Calculated properties

Task: estimate the B2GP-PLYP-D3(BJ)//ωB97X-D3(BJ) result for the gas-phase dissociative ionization e⁻ + RuMe(CO) → Ru(CO) + CH3⁺ + 2 e⁻ (remark: not checked against measurements).
Answer: E<sub>th</sub> (thermochemical, 0 K) 12.09 eV

Q: What does r2SCAN with HSE06 band edges give for the iron interstitial (Fe<sub>i</sub>) in FeSi-type RuSi (remark: an unsure finite-size correction; a lower state may be missing; a charge may not be stable; this method missed its lab check on levels)?
A: The ZPL energy for electron capture by the +1 charge state is 0.39 eV, the d<sub>FC</sub> (electron capture, initial charge state +1) is 0.06 eV and the luminescence band width at room temperature for capture of an electron by the defect with charge +1 is 0.14 eV.